DFT results

In₃GaAl₂As₆ (Cm, no. 8), neutral As vacancy (next to 2 Ga and 2 In), supercell of 36 atoms; r2SCAN; average outward movement of the atoms coordinating the defect site -0.166 Å; maximum host-atom displacement 0.784 Å
In₂TeS₄ (I4/m, no. 87), neutral S vacancy, supercell of 28 atoms; r2SCAN; average outward movement of the atoms coordinating the defect site -0.315 Å; maximum host-atom displacement 1.120 Å
Sn₂Ge₃Si₇ (Cm, no. 8), neutral Si vacancy (site 2 of 7), supercell of 36 atoms; r2SCAN; average outward movement of the atoms coordinating the defect site -0.413 Å; maximum host-atom displacement 1.825 Å
W3Mo3Al2 (R32), neutral Al-on-Mo antisite, 32-atom cell; r2SCAN; average outward movement of the atoms coordinating the defect site -0.001 Å; maximum host-atom displacement 0.027 Å
Zr₃GeSi (C2/m, no. 12), neutral Zr vacancy (next to 4 Ge and 2 Si), supercell of 30 atoms; r2SCAN; average outward movement of the atoms coordinating the defect site -0.010 Å; maximum host-atom displacement 0.063 Å
MgPb4Se5 (C2/m), neutral Se vacancy (site 3 of 3), 30-atom cell; HSE06; average outward movement of the atoms coordinating the defect site 0.008 Å; maximum host-atom displacement 0.290 Å
TiMoMn4 (F-43m), neutral Ti vacancy, 24-atom cell; r2SCAN; average outward movement of the atoms coordinating the defect site -0.060 Å; maximum host-atom displacement 0.138 Å
Mg₁₂AuIn₃ (P4/mmm, no. 123), neutral In vacancy (site 2 of 2), supercell of 32 atoms; r2SCAN; average outward movement of the atoms coordinating the defect site 0.005 Å; maximum host-atom displacement 0.100 Å
KFeCr₂O₈ (C2/m, no. 12), neutral Cr vacancy, supercell of 36 atoms; r2SCAN (remark: not the ground state); average outward movement of the atoms coordinating the defect site -0.352 Å; maximum host-atom displacement 1.673 Å
Sr2TiAlO6 (Fm-3m), neutral Sr vacancy, 40-atom cell; r2SCAN; average outward movement of the atoms coordinating the defect site 0.055 Å; maximum host-atom displacement 0.093 Å
TcBr₃ (technetium(III) bromide) (Pmmn, no. 59), neutral Br vacancy (site 1 of 4), supercell of 32 atoms; r2SCAN+rVV10; average outward movement of the atoms coordinating the defect site -0.120 Å; maximum host-atom displacement 0.307 Å
Sn3GeSi12 (Cm), neutral Sn-on-Si antisite (site 5 of 12), 32-atom cell; r2SCAN; average outward movement of the atoms coordinating the defect site 0.168 Å; maximum host-atom displacement 0.187 Å
HfTa₄VC₄ (P2/m, no. 10), neutral Ta vacancy (site 1 of 2), supercell of 30 atoms; r2SCAN; average outward movement of the atoms coordinating the defect site 0.020 Å; maximum host-atom displacement 0.096 Å
PdNiZn₅ (P4/mmm, no. 123), neutral Ni antisite on the Zn site (14-fold site), supercell of 28 atoms; r2SCAN; average outward movement of the atoms coordinating the defect site -0.029 Å; maximum host-atom displacement 0.086 Å
Pd2Ni2GeSi (P4mm), neutral Pd vacancy (next to 4 Ge, 4 Ni, 4 Pd and 1 Si), 24-atom cell; r2SCAN; average outward movement of the atoms coordinating the defect site -0.021 Å; maximum host-atom displacement 0.037 Å
Mg6ZnAl (P-6m2), neutral Al-on-Zn antisite, 48-atom cell; r2SCAN; average outward movement of the atoms coordinating the defect site 0.019 Å; maximum host-atom displacement 0.022 Å
In₅Ga₂P₂As₅ (Imm2, no. 44), neutral As antisite on the In site (next to 3 As and 1 P), supercell of 28 atoms; PBEsol; average outward movement of the atoms coordinating the defect site -0.015 Å; maximum host-atom displacement 0.047 Å
MgNi9Sb2 (P4/mmm), neutral Sb vacancy, 48-atom cell; PBEsol; average outward movement of the atoms coordinating the defect site -0.084 Å; maximum host-atom displacement 0.114 Å
YAu2Al2 (I4/mmm), neutral Y vacancy, 25-atom cell; r2SCAN; average outward movement of the atoms coordinating the defect site 0.001 Å; maximum host-atom displacement 0.071 Å
V15Al (Pm-3m), neutral V vacancy (site 3 of 4), 32-atom cell; r2SCAN; average outward movement of the atoms coordinating the defect site -0.149 Å; maximum host-atom displacement 0.150 Å
Mn2Co3Ni3 (P4mm), neutral Ni vacancy (next to 4 Co, 4 Mn and 4 Ni), 32-atom cell; r2SCAN; average outward movement of the atoms coordinating the defect site -0.017 Å; maximum host-atom displacement 0.055 Å
Ti₄NbAl₅ (Cm, no. 8), neutral Ti vacancy (next to 9 Al and 3 Ti), supercell of 30 atoms; r2SCAN; average outward movement of the atoms coordinating the defect site -0.018 Å; maximum host-atom displacement 0.175 Å
Sc4Pd2AgGa (R-3m), neutral Ag vacancy, 32-atom cell; r2SCAN; average outward movement of the atoms coordinating the defect site -0.082 Å; maximum host-atom displacement 0.086 Å
LaYP₂ (R-3m, no. 166), neutral Y vacancy, supercell of 28 atoms; r2SCAN; average outward movement of the atoms coordinating the defect site 0.148 Å; maximum host-atom displacement 0.158 Å
ZrTaIr₂ (P4/mmm, no. 123), neutral Ir antisite on the Zr site, supercell of 32 atoms; r2SCAN; average outward movement of the atoms coordinating the defect site -0.109 Å; maximum host-atom displacement 0.240 Å
CdZnS₂ (F-43m, no. 216), neutral S vacancy (next to 4 Cd), supercell of 32 atoms; HSE06; average outward movement of the atoms coordinating the defect site -0.440 Å; maximum host-atom displacement 0.442 Å
Y₂Ni₄AlSi₃ (P-4m2, no. 115), neutral Si vacancy (4-fold site), supercell of 30 atoms; r2SCAN; average outward movement of the atoms coordinating the defect site -0.008 Å; maximum host-atom displacement 0.028 Å
Si₄C₃Ge (Pm, no. 6), neutral Ge vacancy (site 2 of 2), supercell of 32 atoms; r2SCAN; average outward movement of the atoms coordinating the defect site -0.258 Å; maximum host-atom displacement 0.429 Å
RhCo₅Ni₂ (Pmmn, no. 59), neutral Ni vacancy, supercell of 32 atoms; r2SCAN; average outward movement of the atoms coordinating the defect site -0.031 Å; maximum host-atom displacement 0.071 Å
MgCd2Hg2Te5 (Cm), neutral Hg vacancy (site 1 of 2), 30-atom cell; r2SCAN; average outward movement of the atoms coordinating the defect site -0.247 Å; maximum host-atom displacement 0.255 Å
Ag2CuAl2 (R3m), neutral Ag-on-Cu antisite, 35-atom cell; r2SCAN; average outward movement of the atoms coordinating the defect site 0.061 Å; maximum host-atom displacement 0.075 Å
V₄MoAl (P4/mmm, no. 123), neutral vanadium antisite on the Al site, supercell of 24 atoms; r2SCAN; average outward movement of the atoms coordinating the defect site -0.019 Å; maximum host-atom displacement 0.073 Å